Calculated properties

detailed balance with unit sticking on rev-vdW-DF2 gives Al(Me-amd)(CH3)2 adsorbed on Ru(0001) (Me-amd: N,N'-dimethylacetamidinate) (remark: this method missed its lab check on binding energies; a bond is so stretched that an adsorbate may be little more than its pieces; some starts fell apart, so it may be short-lived) a log10 of the desorption rate constant in s⁻¹ (200 °C) of -6.6, a log10 of the desorption rate constant in s⁻¹ (300 °C) of -1.6 and a log10 of the desorption rate constant in s⁻¹ (400 °C) of 1.8.
detailed balance with unit sticking on optB88-vdW//rev-vdW-DF2 gives the C(CH₂CH₃)(SiCl₃)CHCHCHCH ring adsorbed on Ni/Si-terminated NiSi(111) (remark: the same calculation in rev-vdW-DF2 missed its lab check on binding energies) a log10 of the desorption rate constant in s⁻¹ (200 °C) of 1.8, a log10 of the desorption rate constant in s⁻¹ (300 °C) of 5.0 and a log10 of the desorption rate constant in s⁻¹ (400 °C) of 7.2.